## silicon, (Zn_Si–In_Si) defect complex, charge 0, spin 1/2, about Cs symmetry, nucleus: Zn with 3 Si at 2.32 to 2.38 Å and 1 In at 2.89 Å, part of the defect, 2.38 Å from the atom with the most spin
HSE06 results
remark: the cell is far too small for this state; the isotropic part lacks core polarization
isotropic ⁶⁷Zn hyperfine coupling a: -14.3 MHz
axial ⁶⁷Zn hyperfine coupling b (A∥ = a + 2b): 7.82 MHz

## monoclinic IGZO (P2/m), Pt_Ga defect, Ga and Zn ordered in rows, charge +2, spin 1/2, about C1 symmetry, nucleus: In with 6 O at 2.13 to 2.25 Å, 3.68 Å from the atom with the most spin
HSE06 results
remark: the isotropic part lacks core polarization
principal ¹¹⁵In hyperfine value (smallest in size): -3.42 MHz
principal ¹¹⁵In hyperfine value (middle in size): -4.17 MHz
principal ¹¹⁵In hyperfine value (largest in size): -4.39 MHz

## amorphous In-Ga-Zn oxide (In:Ga:Zn = 5:1:6), O atom (bonded to 1 In, 1 Ga and 2 Zn; 2.72 Å from the defect) at an O vacancy holding one H (charge -1; as H on metal; the missing O was bonded to 2 In and 2 Zn; nearest metals Zn at 2.0 Å, Zn at 2.1 Å, In at 2.1 Å, In at 2.3 Å and In at 3.7 Å)
HSE06 on r2SCAN geometries results
remark: such values missed their lab check; a learned potential made the glass; metals trap two of the electrons, and in HSE06 such forms are almost never as stable as charge +1; includes a lasting rearrangement of the glass
quadrupole coupling C_Q of ¹⁷O: 1.40 MHz

## WF6 on the bare NiAl(110) surface, coverage 1.08 per nm², intact
r2SCAN+rVV10 results
remark: this method missed its lab check; partly dissociated, with a bond stretched by over 18%; at best metastable, as a reacted form is lower in r2SCAN+rVV10
adsorption energy (negative if bound): -1.78 eV

## Cu_i in amorphous Y2Si2O7, Fermi level at mid-gap
PBEsol on r2SCAN geometries results
remark: not checked against measurements; a learned potential made the glass
most stable charge state: 1 e

## amorphous Si3N4 with 4.3 NH2 and 4.3 NH per nm², reaction N-[C6H12BO2]* + MoCl5 → N-MoCl4* + [C6H12BO2]Cl at a full inhibitor layer of pinacolborane (bound by HBpin + H* → BC6H12O2* + H2; 1.7 per nm²), less one molecule per cell,, 1.16 nm² cell
r2SCAN+rVV10 results
remark: one patch of a glass that a learned potential made; the slab has a lower form
Bader charge of the reacting N atom at the transition state: -1.85 e
Bader charge of the reacting B atom at the transition state: 2.26 e
Bader charge of the reacting Mo atom at the transition state: 2.09 e
Bader charge of the reacting Cl atom at the transition state: -0.63 e

## fluorite-type cobalt disilicide (Fm-3m), Co-vacancy-assisted migration of Co-site Nb, path: the lowest for long-range travel
r2SCAN results
remark: a rival form or path lies close; not checked against measurements
migration volume (positive if pressure raises the barrier): 6.4 Å³
slope of the migration barrier with tensile biaxial strain in the (001) plane (minimum over orientations): -239 meV/%
slope of the migration barrier with tensile biaxial strain in the (001) plane (maximum over orientations): 137 meV/%
slope of the migration barrier with tensile strain under uniaxial stress along [100] (minimum over orientations): -144 meV/%
slope of the migration barrier with tensile strain under uniaxial stress along [100] (maximum over orientations): 91 meV/%

## alpha-quartz silica, Sn_Si defect, net spin 0 μB at charge 0 and 1 μB at charge -1
r2SCAN + one-dimensional multiphonon theory with HSE06 coupling results
remark: the same atoms are lower as another defect; one vibration describes it poorly; near or past the s-wave limit, so it only shows fast capture; such values missed their lab check badly, and real capture can be far faster
direct multiphonon capture cross-section at 300 K (electron capture at charge 0): 6.8e-13 cm²

## butanal adsorbed on W(110), with half a layer of O in threefold hollows (2×1), coverage 0.88 per nm², intact
rev-vdW-DF2 results
shortest bond from adsorbate O to surface W: 2.07 Å

## gaseous MoCl5(thf), thf: tetrahydrofuran
PBE0-D3(BJ) results
dipole moment: 6.65 D
HOMO energy: -7.20 eV
calculated HOMO-LUMO gap: 2.45 eV
zero-point energy: 331.5 kJ/mol
standard entropy at 298 K: 527 J/(mol K)
harmonic wavenumber of the strongest infrared band: 380 cm-1

## freestanding ZrO2 membrane with (100) faces and 8 cation layers, derived from the monoclinic P21/c polymorph, bare
r2SCAN+rVV10 results
remark: not checked against measurements
mean bond length in cation layer 1 (counted from the surface, mean of both faces): 2.086 Å
mean bond length in cation layer 2 (counted from the surface, mean of both faces): 2.139 Å
mean bond length in cation layer 3 (counted from the surface, mean of both faces): 2.144 Å
mean bond length in cation layer 4 (counted from the surface, mean of both faces): 2.143 Å

## cleavage of chlorine from surface-bound SiCl2CH3, with SiClCH3 and Cl both staying adsorbed, on NiSi2(111) terminated by silicon
harmonic transition-state theory on rev-vdW-DF2 results
remark: this method missed its lab check on barriers
log10 of the forward rate constant in s⁻¹ (200 °C): 3.3
log10 of the forward rate constant in s⁻¹ (300 °C): 4.9
log10 of the forward rate constant in s⁻¹ (400 °C): 6.0
log10 of the backward rate constant in s⁻¹ (300 °C, per site at unit coverages): 5.7

## Hf0.5Zr0.5O2 (Pca2₁) doped with Ce at 6.25% of the cation sublattice, (111) film at -3% biaxial strain, one quasi-random Hf15Zr15Ce2O64 cell, single domain, axis 1 the long one and 3 along the polarization as counted from fluorite
r2SCAN results
remark: not checked against measurements
piezoelectric constant d33,f of a clamped film (along its normal): -5.72 pm/V

## gaseous IrH(PF3)4, 10 Pa in 100 Pa of N2
unimolecular rate theory on ωB97M-V//PBE0-D3(BJ) results
remark: this method missed its lab check on main-group rates
log10 of an upper bound on the total one-step unimolecular decomposition rate in s⁻¹ (100 °C): -3.2
log10 of an upper bound on the total one-step unimolecular decomposition rate in s⁻¹ (200 °C): 1.8
log10 of an upper bound on the total one-step unimolecular decomposition rate in s⁻¹ (300 °C): 5.0
log10 of an upper bound on the total one-step unimolecular decomposition rate in s⁻¹ (400 °C): 6.4
temperature at which an upper bound on the total one-step unimolecular decomposition rate reaches 0.01 s⁻¹: 120 °C

## gaseous PO2I⁺, doublet, cation of: iododioxophosphorus
ωB97X-D3(BJ) results
P-O distance (center to ligand): 1.439 Å
P-I distance: 2.434 Å
smallest I-P-O angle: 106 degrees
largest I-P-O angle: 107 degrees
O-P-O angle: 147 degrees

## hydroxylated monoclinic HfO2(-111), with 2.3 terminal OH and 2.3 bridging OH per nm², C atom (in C8H8O2Ru; bonded to H, 2 C and Ru; one of 4 alike) of the adsorbed product of the step Ru(chd)(CO)3 → Ru(chd)(CO)2* + CO (chd = 1,3-cyclohexadiene), coverage 0.76 per nm²
PBEsol ΔSCF on r2SCAN+rVV10 geometries results
remark: not checked against measurements; the product may have lower forms
core-level C 1s binding-energy shift (relative to C bonded to H, 2 C and Ru in gaseous Ru(chd)(CO)3, 1.43, 1.51 and 2.22 Å from its heavy neighbours): -0.86 eV

## fluorinated α-Al2O3(0001), with 10.2 F per nm², reaction Al* + 3 F* + 2 HBr(g) → Al vacancy + AlFBr2(g) + 2 HF(g) at a top Al atom (originally bonded to 3 F and 3 O), in a rebuilt form of the surface, 1.37 nm² cell
HSE06-D3(BJ)//r2SCAN+rVV10 results
remark: r2SCAN+rVV10 missed its lab check on which materials etch; the starting site has a lower form; the surface has many rebuilt forms, and lower ones may exist
overall reaction energy per atom removed: 4.81 eV

## amorphous indium-zinc oxide (2:1 In:Zn), In atom (neighbours O at 2.11, 2.12, 2.16, 2.19, 2.19 and 2.32 Å; nearest metal Zn at 2.97 Å; 3.42 Å from the defect) at interstitial H (charge 0; as H on metal; nearest metals Zn at 1.7 Å, In at 2.1 Å, Zn at 3.0 Å, Zn at 3.3 Å and In at 3.4 Å)
LAK on r2SCAN geometries results
remark: a learned potential made the glass; the structure isn't a minimum in HSE06; this form is never the stable one in HSE06
net s spin on the atom (in its PAW sphere): -0.002 electrons
net p spin on the atom (in its PAW sphere): -0.002 electrons
net d spin on the atom (in its PAW sphere): 0.000 electrons

## AlH(CH3)2 surface species on an Al3Ta(110) slab with aluminum termination
rev-vdW-DF2 results
zero-point energy change on adsorption: 0.06 eV
net Bader charge on the adsorbate: -0.86 e
work function change on adsorption (one adsorbate per 1.4 nm²): -0.07 eV
highest harmonic wavenumber of the adsorbate: 2998 cm-1

## reaction [Hg(H2O)6]²⁺ + C3H3N2⁻ ⇌ [Hg(C3H4N2)(OH)(H2O)2]⁺ + 3 H2O in aqueous solution, ligand, in any protonation state: imidazole
r2SCAN-D4/SMD//B3LYP-D4 with 12 explicit outer waters results
remark: the same calculation in ωB97M-V/SMD missed its lab check; the method's mean absolute error on like measurements is 1.9 log units
log10 of the binding constant at 25 °C: 20.3

## gaseous GeCl2, name: germanium dichloride
ωB97X-D3(BJ) results
zero-point energy: 0.061 eV

## HCOO on Mo(110) with 10.7 preadsorbed O atoms per nm², 1.12 nm² cell
rev-vdW-DF2 results
remark: the layer has a lower arrangement that the search missed
shortest bond from adsorbate O to surface Mo: 2.15 Å
longest O-C bond length within the adsorbate: 1.29 Å
C-H bond length within the adsorbate: 1.10 Å

## Pd on Pt's site beside a vacancy of Se in free-standing monolayer 1T-PtSe2
HSE06 results
remark: such sites, shapes and spins missed their lab check
distance from the Pd atom to its nearest neighbour, Se (charge -1): 2.46 Å
Bader charge of the Pd atom (charge -1): 0.23 e
distance from the Pd atom to its nearest neighbour, Se (charge -2): 2.44 Å
Bader charge of the Pd atom (charge -2): 0.18 e

## slab model of the tetragonal Hf0.5Zr0.5O2 (101) surface (P42/nmc, free-standing, 5 cation layers), indexed on a 3.6 × 3.6 × 5.2 Å cell, Hf and Zr in alternate planes, with 4 × (O replaced by NH) on each face per 45 Å² cell
PBEsol on r2SCAN+rVV10 geometries results
remark: not checked against measurements; sensitive to the arrangement of H
magnitude of the difference between its faces' vacuum levels: 0.02 eV

## decomposition CH3N(CH2)CHCN(CH2)CH3* → CH3N(CH2)CCHN(CH2)CH2* + H* over Ni-terminated δ-Ni2Si(100), indexed with b < a < c
RPBE//rev-vdW-DF2 results
remark: the barrier may be too low, as DFT didn't follow the whole path
activation barrier from the adsorbed reactant: 1.08 eV

## tetragonal Ru2Al3 (I4/mmm), Cl interstitial migration, in the slowest direction, along [001]
r2SCAN + harmonic transition-state theory results
remark: not checked against measurements; most of the impurity would be trapped at vacancies, so a measured diffusivity would be lower; reaching this path from the most stable site may cost more
log10 of the diffusivity in m²/s (100 °C): -45.1
log10 of the diffusivity in m²/s (400 °C): -27.5
log10 of the diffusivity in m²/s (800 °C): -19.4
activation energy of diffusion (Arrhenius slope at 400 °C): 2.91 eV
log10 of the diffusion prefactor D0 in m²/s (400 °C): -5.7

## gas-phase dissociative ionization e⁻ + Sb(iPr)Cl2 → SbCl2 + iPr⁺ + 2 e⁻
ωB97M-V//ωB97X-D3(BJ) results
remark: not checked against measurements
thermochemical threshold energy at 0 K: 9.52 eV

## AlN(10-10) slab with a single H adsorbed on every top-layer N and a single NH2 on every top-layer Al, band of the umbrella of CH3 bonded to Si (3 modes per cell) at the reacting site after the step N-H* + SiMe3(NMe2) → N-SiMe3* + HNMe2, 0.9 nm² cell
rev-vdW-DF2 results
remark: not checked against measurements; the product may have lower forms
infrared intensity (per cell, field normal to the surface): 15 km/mol

## a-InGaZnO (In:Ga:Zn = 1:3:2), In atom (bonded to 6 O at 2.04 to 2.48 Å), defect-free, quenched sample 1
r2SCAN with semicore states results
remark: such values missed their lab check, which had only other elements; a learned potential made the glass
quadrupole coupling C_Q of ¹¹⁵In: 360 MHz

## amorphous MoO3 with 4.1 × 10¹⁴ OH/cm² (model of Mo native oxide), reaction O-H* + Ru(tmm)(CO)3 → O-Ru(CO)3(tmm·H)* (Ru(tmm)(CO)3 = tricarbonyl(trimethylenemethane)ruthenium) at a full inhibitor layer of (dimethylamino)trimethylsilane (bound by SiMe3(NMe2) + H* → SiC3H9* + C2H7N; 2.7 per nm²), 1.46 nm² cell
r2SCAN+rVV10 results
remark: a surface atom is drawn up, over an unknown barrier; an unconfirmed saddle; one patch of a glass that a learned potential made
Bader charge of the reacting H atom at the transition state: 0.59 e
Bader charge of the reacting Ru atom at the transition state: 0.96 e
Bader charge of the reacting C atom at the transition state: -0.13 e

## antipolar orthorhombic (Pbca) ZrO2 with Gd on 18.8% of the cation sites and compensating vacancies on 4.69% of the O sites, stress-free, one quasi-random Zr26Gd6O61 cell
LDA results
remark: not checked against measurements; the antipolar phase is strongly distorted; a more distorted form of the stress-free antipolar phase is lower
shortest edge of the pseudocubic cell: 5.066 Å
middle edge of the pseudocubic cell: 5.115 Å
longest edge of the pseudocubic cell: 5.202 Å

## Ga-Y co-doped wurtzite AlN with 16.7% Ga and 16.7% Y on the cation sites, stress-free, one quasi-random Al32Ga8Y8N48 cell
HSE06 results
remark: not checked against measurements
lattice constant a: 3.238 Å
lattice constant c: 5.108 Å